Calculated properties

At the the study of adsorption in HSE06 (starting from r²SCAN+rVV10's structures) level, the (001) surface of AgCuSnTe3 (P21/m) (remark: at this coverage) shows an adsorption energy of COOH by HSE06 of 0.01 eV.
According to the study of adsorption in HSE06 (starting from r²SCAN+rVV10's structures), the (010) surface of AgSn2Sb3 (Cc) has an adsorption energy of COOH by HSE06 of -0.42 eV, an adsorption energy of HCOO by HSE06 of -0.97 eV and an adsorption energy of COOH less that of HCOO by HSE06 of 0.548 eV.